[N12] monoclinic ordered In₀.₈₇₅Ga₀.₁₂₅Se in Cm: electron effective mass = 0.09 m₀
[r²SCAN] GaAl2PSb2 in Imm2: electron effective mass = 0.20 m₀
[BEEF-vdW] monoclinic B₂Cu₂HgSe₈Zn₃ in C2: electron effective mass = 0.10 m₀
[HISS+SOC] orthorhombic As₂GaIn₃Sb₂ in Amm2: electron effective mass = 0.05 m₀